First-principles data

Task: estimate the r2SCAN molecular dynamics result for the recoil ejection of SiCl2 from the surface of Cl-modified Si(100) (8.5 Cl atoms/nm² added to the clean p(2×2) buckled-dimer surface) (SiCl2 with 2 Si-Si bonds to the surface given 6.226 eV of translational energy straight out along the normal, its Si starting 3.57 Å under the highest atom, single run in a 1.18 nm² cell at 0 K).
Answer: net rise of the SiCl2 over the first 15.65 fs 0.53 Å, net rise of the SiCl2 over the first 32.38 fs 1.02 Å, net rise of the SiCl2 over the first 56.02 fs 1.55 Å, net rise of the SiCl2 over the first 91.79 fs 2.00 Å, net rise of the SiCl2 over the first 203.08 fs 2.51 Å and net rise of the SiCl2 over the first 310.4 fs 3.02 Å